Calculated properties

Compound; Space group; Method; Result
K2Cu4Am4S9; C2/m; DFT (r2SCAN); "magnetisation 0.67 T; spin polarisation at Fermi level 100 %"
Ir2ZnB2; I4/mmm; DFT (r2SCAN); "colour CIELAB (L*) 69; colour CIELAB (a*) 5; colour CIELAB (b*) -3; colour CIELAB (C*) 6"
Sc2AuZn3; Fmmm; DFT (r2SCAN); states at the Fermi level 0.46 per eV per atom
MnHfF6; C2/m; r2SCAN+U+rVV10; site moments (Mn) 4.22 μB